monoclinic Sc<sub>2</sub>SiGeO<sub>7</sub> (Cm), -2.25% biaxial (001) strain at constant perpendicular cell length; r2SCAN meta-GGA; E<sub>strain</sub> 13.01 meV per atom; average in-plane stress (σ<sub>xx</sub> + σ<sub>yy</sub>)/2 (tensile > 0) -7.912 GPa
orthorhombic KTlS<sub>3</sub> (Cmc2<sub>1</sub>); HSE06 hybrid DFT; calculated lowest direct band-gap energy E<sub>dir</sub> 1.740 eV